{"compound": "Be3HgS4", "space_group": "P-43m, cubic", "method": "SevenNet-0 (machine-learned potential)", "bulk elastic modulus [GPa]": 72}
{"compound": "Na3K3Zn2NiO6", "space_group": "P31m, trigonal", "method": "GGA-PBEsol", "net magnetic moment μ [Bohr magnetons per atom]": 0.19}
{"compound": "rhombohedral Bi", "system": "uniaxial [11-20] strain of +1.5%", "method": "HSE", "calculated energy band gap [eV]": 0.00, "observed": "unstrained Bi (R-3m): smallest direct gap 0.01 eV (0 K, L-point gap of a semimetal, indirect band overlap)"}
{"compound": "RaMgSbH", "space_group": "P3m1, trigonal", "method": "r2SCAN+SOC", "harmonic average of the effective mass of holes over crystal directions [mₑ]": 0.454}
{"compound": "Co6AgRu2Al6", "space_group": "Fmmm, orthorhombic", "method": "GGA-PBEsol", "density of states within about 0.4 eV of the Fermi energy [states/eV per atom]": 0.753, "spin polarization near EF [%]": -55.25, "largest local magnetic moment (spin contribution) [μ_B]": 1.312}
{"compound": "C3H6N2S", "space_group": "P2_1/c, monoclinic", "system": "at 2 GPa", "method": "HISS", "calculated min. direct gap [eV]": 5.340}
{"compound": "LuCu6Se8", "space_group": "Fm-3m, cubic", "method": "r²SCAN", "density of states within about 0.4 eV of the Fermi energy [states/eV per atom]": 0.328}
{"compound": "Ta3W2Ni", "space_group": "Cmmm", "method": "vdW-DF", "density of states within about 0.2 eV of the Fermi energy [states/eV per atom]": 0.898}
{"compound": "FeCo2Ru5", "space_group": "Cmmm, orthorhombic", "system": "keeping the FeCo2Ni5 lattice", "method": "GGA-PBEsol", "mean nearest-neighbor separation [Å]": 2.424, "average nearest-neighbor distance at the 12-coordinate Ru site [Å]": 2.462}
{"compound": "tetragonal InTe", "space_group": "I4/mcm, tetragonal", "system": "[001] axis strained by +2.4%, remaining dimensions unchanged", "method": "GGA-PBEsol", "spectral reflectance at 589 nm [%]": 52.41, "refractive index at 589 nm": 5.290, "optical extinction coefficient at a wavelength of 589 nm": 2.212, "refractive index at 193 nm": 0.892, "optical extinction coefficient at a wavelength of 193 nm": 2.082}
{"compound": "Cu2PbS2Te", "space_group": "Imm2, orthorhombic", "method": "MACE-MPA-0 (machine-learned potential)", "remark": "doubtful: it relaxed to a cell whose proportions differ from the given one's by over 8%", "volume [Å^3/atom]": 24.2}
{"compound": "Cs2SeI6", "space_group": "Fm-3m, cubic", "method": "optB88-vdW", "volume [Å^3/atom]": 43.4}